Compound  Case  Method  Remark  Ti 2p3/2 relative binding energy (substrate line set to zero) [eV]  Core-hole screening contribution to the Ti 2p3/2 BE shift relative to the substrate signal [eV]
clean rutile TiO2(110) surface  surface Ti atom (bonded to 5 O, and to N of the adsorbate; 1.1 Å below the adsorbate-free surface's top heavy atom) beside the adsorbed product of the step Hf(NMe2)4 → Hf(NMe2)3* + NMe2*, coverage 0.87 per nm²  r2SCAN ΔSCF on r2SCAN+rVV10 geometries  its lab check passed, but had no case like this; the product may have lower forms; less sure, as electrons probably drifted into a level that the hole pulls down; less sure for a transition metal in a compound  -0.05  -0.21